Computed values

Compound, Symmetry, Case, Functional, Remark, Result
B4 ZnO, -, "substitutional F on the O site paired with substitutional Ag on the Zn site (FO–AgZn), energetically preferred configuration in each charge state", HSE06 hybrid DFT, not checked against measurements, "relaxation volume of the defect with charge 0 11.1 Å³; slope of the defect formation energy versus biaxial strain in the (001) plane (tensile positive) for charge state 0 -106 meV/%; strain sensitivity of the defect formation energy under [100] uniaxial tensile stress, signed minimum over orientations (q = 0) -32 meV/%; rate of change of the formation energy with uniaxial-stress tensile strain along [100], q = 0, highest value over orientations -29 meV/%"
rutile GeO2, "P42/mnm, #136", "substitutional Fe on the Ge site (FeGe), energetically preferred configuration in each charge state", HSE06 hybrid DFT, not checked against measurements, "V_rel (q = +1, EF = VBM) -0.5 Å³; relaxation volume for q = +1, EF at the CBM 8.0 Å³"